DFT results

Crystal & System & Method & Remark & Result \\
\hline
OH-terminated amorphous SiO$_2$ (4.1 OH nm⁻²) & reaction O-H* + MoO2Cl2 → O-MoO2Cl* + HCl at a full inhibitor layer of methanesulfonic acid (bound by MeSO3H + OH* → CH3SO3* + H2O; 3.4 per nm²), 1.45 nm² cell & rev-vdW-DF2//r2SCAN+rVV10 & not checked against measurements; one patch of a glass that a learned potential made; the slab has a lower form & transition-state energy relative to the separated reactants 1.58 eV; activation energy from the adsorbed state 2.03 eV; ΔE$_{rxn}$ (separated reactants → adsorbed products) 0.43 eV; reaction energy including product desorption, relative to the separated reactants 0.76 eV \\
clean (110) facet of W & reaction [C8H18O3P]* + Mo(CO)6 → [C8H18O3P]Mo(CO)5* + CO at a full inhibitor layer of octylphosphonic acid (bound by OctPO3H2 → PC8H18O3* + ½ H2; 5.4 per nm²), less one molecule per cell,, 1.48 nm² cell & r2SCAN+rVV10 & not checked against measurements; from a constrained structure, not a true saddle; the reference layer relaxed to a lower form & transition-state energy relative to the separated reactants 4.71 eV; activation energy from the adsorbed state 5.25 eV \\
a-Si$_3$N$_4$ with 4.3 NH$_2$/nm² and 4.3 NH/nm² & reaction N-H* + WF6 → N-WF5* + HF at a full inhibitor layer of acetic acid (bound by AcOH + NH2* → C2H3O2* + NH3; 4.3 per nm²), 1.16 nm² cell & HSE06-D3(BJ)//r2SCAN+rVV10 & not checked against measurements; its edge-sharing tetrahedra may be unusually reactive; one patch of a glass that a learned potential made; the slab has a lower form & transition-state energy relative to the separated reactants 0.77 eV; activation energy from the adsorbed state 1.27 eV; shift of the transition-state energy by the inhibitor, inhibited less uninhibited surface, each at its best site 1.41 eV; ΔE$_{rxn}$ (separated reactants → adsorbed products) -0.61 eV; reaction energy including product desorption, relative to the separated reactants -0.20 eV \\